titanium trialuminide (Al3Ti) (I4/mmm), copper on the aluminum site (Cu_Al), Al 4d site, D0_22 structure by DFT (r2SCAN) (remark: not checked against measurements) => formation energy relative to that of Cu's most stable site (extreme Al-rich limit, where a native defect costs no energy) 1.07 eV, formation energy relative to that of Cu's most stable site (extreme Ti-rich limit, where a native defect costs no energy) 0.00 eV, formation energy relative to that of Cu's most stable site (chemical potentials midway between their two extremes) 0.00 eV
gaseous SiMe(NC4H8), name: methyl(pyrrolidino)silicon by binary-encounter-Bethe (BEB) theory on Hartree-Fock orbitals with an ωB97M-V threshold (remark: not checked against measurements) => electron-impact ionization rate coefficient (Maxwellian electrons, kT = 2 eV) 8.7e-16 m³/s, electron-impact ionization rate coefficient (Maxwellian electrons, kT = 3 eV) 5.3e-15 m³/s, electron-impact ionization rate coefficient (Maxwellian electrons, kT = 5 eV) 2.8e-14 m³/s, electron-impact ionization rate coefficient (Maxwellian electrons, kT = 10 eV) 1.3e-13 m³/s
diamond cubic elemental silicon (Fd-3m), substitutional sulfur dopant adjacent to a substitutional antimony dopant (S_Si–Sb_Si), charge +1, atom: S with 3 Si at 2.29 Å, part of the defect by r2SCAN ΔSCF (remark: such values missed their lab check, which had only other elements; one k-point can split like atoms by about 0.3 eV) => initial-state part of the S 2p shift (relative to S on Si's site at charge 0) -0.15 eV
xenon–barium neutral-atom pair in isolation, lowest-energy electronic solution found, vs. two non-interacting atoms by scalar-relativistic LDA (remark: not checked against measurements) => interaction energy (0.35 Å apart) 10604.5 eV, interaction energy (0.4 Å apart) 7339.6 eV, interaction energy (0.45 Å apart) 5248.9 eV, interaction energy (0.5 Å apart) 3814.7 eV, interaction energy (0.6 Å apart) 2090.5 eV, interaction energy (0.7 Å apart) 1271.9 eV
sulfur–cesium neutral-atom pair in isolation, sign convention: + for a positive Cs end, state: lowest found by scalar-relativistic r2SCAN => dipole moment (2 Å apart) 4.00 D, dipole moment (2.2 Å apart) 5.65 D, dipole moment (2.4 Å apart) 6.97 D
monoclinic (P21/c) HfO2 with Lu on 18.8% of the cation sites and compensating vacancies on 4.69% of the O sites, stress-free, one quasi-random Hf26Lu6O61 cell by HSE06 on r2SCAN+rVV10 geometries (remark: not checked against measurements; the polar phase is strongly distorted; a more distorted form of the stress-free polar phase is lower) => highest filled level relative to the polar Pca21 phase's (aligned at the anions) 0.01 eV, lowest empty level relative to the polar Pca21 phase's (aligned at the anions) -0.41 eV
reaction Ru(CH3)Cp(CO)2(g) + 6 NH3(g) → Ru(s) + 6 HCN(g) + 2 CO(g) + 10 H2(g) by ωB97M-V with measured sublimation enthalpies (remark: this method missed its lab check) => reaction enthalpy at 298 K 11.22 eV
vanadium–palladium neutral-atom pair in isolation, head-on approach along the lowest potential curve found, at the stated c.m. energy by scalar-relativistic r2SCAN (remark: not checked against measurements) => distance of closest approach (at 1000 eV) 0.598 Å, distance of closest approach (at 3000 eV) 0.4141 Å